Computed values

Formula, Method, Remark, log10 kf(200 °C) in s⁻¹, log10 kf(300 °C) in s⁻¹, log10 kf(400 °C) in s⁻¹, "Common logarithm of the rate constant of the back reaction in s⁻¹ per site, at 300 °C and unit coverages", Base-10 logarithm of the reactive sticking coefficient at 300 °C
cyclo[CH(CH3)CH2CH2CH2CH2]* → cyclo[C(CH3)CH2CH2CH2CH2]* + H* on Ir(100), harmonic transition-state theory on rev-vdW-DF2, this method missed its lab check on barriers, 7.2, 8.1, 8.8, 5.4, -1.1